Computed values

* Hf4CuP (P4/mcc), (101) surface, 8.1 Å film: r²SCAN+SOC (remark: doubtful: it includes the strain energy of another functional's geometry) surface energy 1.96 J/m²
* MoNiB2 (Pnma): DFT-PBEsol density of states within about 0.4 eV of the Fermi level 0.283 states/eV per atom, shear modulus (Hill average) 161.8 GPa, Young's modulus (Hill average) 407.8 GPa, Poisson's ratio (Hill average) 0.260, longitudinal speed of sound in a polycrystal 7.889 km/s, transverse speed of sound in a polycrystal 4.493 km/s
* Ca2Ag8BiSb (P-4m2): OFR2 volume 20.6 Å³ per atom
* InGa2Al4N7 (R3m, no. 160), neutral lithium at an interstitial site (Li_i), 42-atom cell: DFT-r2SCAN largest shift of a host atom 0.143 Å
* Cr2HfVN4(11-20) (R3m, no. 160), 7.6 Å film: SOGGA magnetic moment 0.72 μB per atom
* V5Se4 (I4/m, no. 87): HISS calculated band gap 0.00 eV
* Co4In3Sn4Pb (Amm2, no. 38): DFT-HSE06 density of states within about 0.4 eV of the Fermi level 0.390 states/eV per atom
* Mo5RuPtAl (Pmm2, no. 25): WC density of states within about 0.4 eV of the Fermi level 0.625 states/eV per atom
* Hf2GaC(11-20) (R-3m, no. 166), 6.5 Å film: r²SCAN+SOC (remark: doubtful: it includes the strain energy of another functional's geometry) surface energy 2.52 J/m²
* LiO3(100) (Imm2, no. 44), 8.2 Å film: DFT-r2SCAN mean distance to the nearest neighbour 1.510 Å, distance between the film's outermost nuclei 6.791 Å, shortest distance between two atoms 1.332 Å
* SnZrS3(010) (Pnma, no. 62), 3.7 Å film: SG4 ionization energy 6.09 eV
* MgMnF4(110) (C2/c, no. 15), 9.2 Å film: DFT-PBEsol magnetic moment 0.83 μB per atom
* InSn2(001) (I4/mmm, no. 139), 7.4 Å film: DFT (LDA) (remark: doubtful: it includes the strain energy of another functional's geometry) surface energy 0.58 J/m²
* HfSe3 (P2_1/m, no. 11), bismuth-for-selenium substitution (Bi_Se) (site 2 of 3), 1 in 24: vdW-DF-cx (remark: doubtful: it includes the strain energy of another functional's geometry) substitution energy 0.78 eV
* AgCd2GaSe4(100) (I-42m, no. 121), 12.0 Å film: DFT-HSE06 mean distance to the nearest neighbour 2.476 Å, distance between the film's outermost nuclei 12.44 Å, shortest distance between two atoms 2.345 Å
* CsKZnSn (Amm2, no. 38), barium-for-potassium substitution (Ba_K), 1 in 8: PET-OMat-S (machine-learned potential) substitution energy -0.22 eV
* TaNO(001) (C2/m, no. 12), 6.4 Å film: DFT-PBEsol surface energy 1.27 J/m²
* MgLaSc2Pd4 (R-3m, no. 166): DFT-r2SCAN formation energy -0.81 eV per atom
* BaLa2O4 (Cmcm), P substituting for O (next to 2 Ba and 2 La), 6.25% P: DFT-HSE06 calculated gap between filled and empty levels 1.214 eV, net spin moment of the cell 1 μB, largest spin moment on one atom 0.608 μB
* Pt7Ni (Fm-3m, no. 225), iron-for-nickel substitution (Fe_Ni), 1 in 4: DFT-PBEsol density of states within about 0.4 eV of the Fermi level 1.352 states/eV per atom, spin polarisation near the Fermi level -19.20 %, net spin moment of the cell 10.16 μB, largest spin moment on one atom 3.320 μB
* Au2Ag6Sb, (010)-oriented film, about 13 Å thick (on the ordered crystal's own axes), with Hg for the outermost Ag: DFT-PBEsol work function 4.47 eV
* Nb2PtGa3 (P63/mmc): LDA (VWN) density of states within about 0.4 eV of the Fermi level 0.386 states/eV per atom
* HgCoC4N4S4 (I-4), B substituting for C, 25% B: DFT-HSE06 (remark: doubtful) calculated widest gap near the Fermi level 1.412 eV
* Sc2I3 (C2/m, no. 12), neutral iodine vacancy (V_I) (site 1 of 3), 30-atom cell: r²SCAN+D3(BJ) mean outward shift of the defect site's first shell of neighbours 0.013 Å, largest shift of a host atom 0.211 Å
* Cu8In (Immm): DFT-PBEsol volume 12.4 Å³ per atom
* Al2NP(11-20) (R3m, no. 160), 8.7 Å film: DFT-r2SCAN electron affinity 4.04 eV
* Y2CoInGa (Cm, no. 8): optPBE-vdW calculated band gap 0.00 eV
* RbCdGeAs2(010) (P-1, no. 2), 15.6 Å film: DFT (LDA) (remark: doubtful: it includes the strain energy of another functional's geometry) surface energy 0.36 J/m²
* CaSn2Te3(11-20) (P-3m1, no. 164), 6.7 Å film: DFT (LDA) electron affinity 4.35 eV
* Zr2Fe3Ge (P6_3/mmc, no. 194), aluminum-for-germanium substitution (Al_Ge), 1 in 6: DFT-HSE06 (remark: doubtful: the cells may be in different spin or electronic states, so their differences needn't come from the stated change) density of states within about 0.4 eV of the Fermi level 0.466 states/eV per atom, spin polarisation near the Fermi level -21.37 %, net spin moment of the cell 36.22 μB, largest spin moment on one atom 3.044 μB
* YbAu4 (C2/m, no. 12), cadmium-for-gold substitution (Cd_Au), 1 in 24: DFT-PBEsol (remark: doubtful: two programs disagree under PBEsol) density of states within about 0.4 eV of the Fermi level 3.178 states/eV per atom
* ordered In0.75Ga0.25Se (Cm, no. 8), aluminum-for-indium substitution (Al_In) (site 3 of 3), 1 in 12: r²SCAN+D3(BJ) lattice constant a 7.881 Å, lattice constant b 33.42 Å, lattice constant c 3.935 Å, mean distance from the doped site to its 4 nearest neighbours 2.503 Å, change in volume per atom -1.194 %